- Ge(110) surface with each topmost Ge atom bonded to one H atom, etch step (*Ge)(*GeH)GeF2 + HF(g) + H2O(g) → (*GeH)GeF3 + *GeH + H2O(g) (HF breaking the Ge-Ge back bond, with H2O as the proton's relay; once the site has reacted with 1 HF), 1.36 nm² supercell: RPBE//r2SCAN+rVV10 (remark: not checked against measurements; other bonds change too) reaction energy (from the separated reactants to the separated products) 0.56 eV, reaction energy (from the separated reactants to the adsorbed products, before desorption) 0.50 eV
- the reaction C2H5* → CH3CH* + H* on Hf/N-terminated HfN(100): RPBE//rev-vdW-DF2 (remark: not checked against measurements) reaction energy (each species adsorbed separately) 0.81 eV
- CH3C(CH2)CH2* → CH3C(CH)CH2* + H* step on the (001) face of Al/Cu-terminated η2-CuAl, indexed with b < c < a: RPBE//rev-vdW-DF2 (remark: not checked against measurements) reaction energy (each species adsorbed separately) 0.46 eV
- reaction Al(N(CH3)3)* → Al* + N(CH3)3* on Rh(111) precovered with 9.9 AlCl per nm², 1.01 nm² surface supercell: r2SCAN+rVV10//rev-vdW-DF2 (remark: this method puts whole depositions too far uphill; the surface itself rearranges; the layer rearranges into a higher form than its reference, and a lower one may exist; an adsorbed state may be short-lived; the slab's lower magnetic state isn't used) reaction energy (each species adsorbed separately) -0.51 eV
- HfSiO4 with an amorphous structure, reaction Hf-O + HBr → Hf-Br + H-O of one molecule with one Hf-O bond, reaction at one typical 2.11 Å bond, where the attacked Hf has 6 O ligands and the departing O binds 1 Si and 2 Hf at 92° and 135° to that bond: rev-vdW-DF2 on r2SCAN+rVV10 geometries (remark: the same calculation in r2SCAN+rVV10 missed its lab check on reaction energies; a learned potential made the glass; other bonds change too; the search is unsure in glasses with a metal; the attacked bond doesn't fully break) reaction energy (from the free gas and the empty glass, negative if favourable) 1.23 eV
- dissociation of adsorbed CO into adsorbed C and O atoms on Ir(211) with 9.1 preadsorbed CO per nm², 1.09 nm² surface supercell: optB88-vdW//rev-vdW-DF2 (remark: not checked against measurements) reaction energy (each species adsorbed separately) 1.79 eV
- LiF(100), ligand transfer F* + HI → I* + HF, which hands I to a top Li atom (originally bonded to 5 F), 1.18 nm² cell: RPBE//r2SCAN+rVV10 (remark: not checked against measurements; the ligand ends on another atom) reaction energy (from the separated reactants to the separated products) 0.62 eV
- reaction AlH3F* → AlH2F* + H* on Al-terminated D023-ZrAl3(110): r2SCAN+rVV10//rev-vdW-DF2 (remark: this method puts whole depositions too far uphill) reaction energy (each species adsorbed separately) -0.32 eV
- the reaction CH2C(O)CHC* → CH2CCHC* + O* on Al-terminated Ni2Al3(10-11): rev-vdW-DF2 (remark: not checked against measurements) reaction energy (each species adsorbed separately) -0.57 eV
- HCHO* → CH2* + O* on Ru(0001) precovered with 5.9 C2H5/nm², 1.02 nm² surface supercell: rev-vdW-DF2 (remark: not checked against measurements; the layer rearranges into a higher form than its reference, and a lower one may exist) reaction energy (each species adsorbed separately) -1.08 eV
- amorphous-state AlOF, ligand transfer F* + Zn(C2H5)2 → C2H5* + ZnF(C2H5), which hands C2H5 to a top Al atom (originally bonded to 4 F and 2 O), surface unit cell of 1.39 nm²: ωB97M-V//r2SCAN+rVV10 (remark: not checked against measurements; one site of one small amorphous model; the ligand ends on another atom; the starting site has a lower form) reaction energy (from the most strongly bound state found to the separated products) 2.41 eV
- elementary step CCHCH2CHC* + * → CCHCHCHC* + H* on Pt(111): RPBE//rev-vdW-DF2 (remark: not checked against measurements) reaction energy (each species adsorbed separately) 0.00 eV